Calculated properties

Ti8AlSi3 [P422, tetragonal] by r2SCAN → ΔHf -0.59 eV/atom
Ni12Ga4B [P4/mmm] by PBEsol → ΔHf -0.35 eV/atom
Mg6Ni3CdZn2Sb3Te6 [P3m1, trigonal] by r2SCAN+rVV10 → ΔHf -0.64 eV/atom
KOH [P21/c, monoclinic] by r2SCAN → ΔHf -1.44 eV/atom [experimental value: KOH (P21/m): formation enthalpy = -425.85 kJ/mol (298 K)]